Simulation summary

pristine Mo(110), one impact of a neutral 5 eV F atom, projectile launched perpendicular to the surface, aimed to miss top-layer molybdenum by 0.87 Å and molybdenum 2.1 Å deep by 0.84 Å, 0 K substrate, depths taken from the highest host atom, negative above it / r²SCAN molecular dynamics (remark: one trajectory, not a mean) / kinetic energy of the slab (at 39.8 fs) 2.40 eV / kinetic energy of the slab (at 47.3 fs) 1.81 eV / kinetic energy of the slab (at 137.6 fs) 2.06 eV / kinetic energy of the slab (at 261.5 fs) 1.90 eV / kinetic energy of the slab (at 396.2 fs) 2.63 eV / kinetic energy of the slab (at 596.7 fs) 2.23 eV